DFT results

| formula | symmetry | case | theory | theoretical bandgap [eV] |
|---|---|---|---|---|
| ScAgZn2 | Fm-3m | (110) surface, 9.0 Å film | r2SCAN+SOC | 0.00 |
| CaScSe₂(101̄0) | R3̄m, rhombohedral | 4.5 Å thick film | hybrid DFT (HSE06) | 0.00 |